crystal & case & functional & IAO partial charge of the central Si [e] & net atomic charge of the leaving Ge from IAO population analysis [e] \\
\hline
TS3 for Si-Ge bond rupture by H2O with NH3 assistance in SiH(OH)2-GeH3, a cluster representing SiGe, in water & 3 further explicit waters, etchant at 1 mol/L, associative path; at this point: H transfer & ωB97M-V/SMD//B3LYP-D4 & 1.65 & -0.09 \\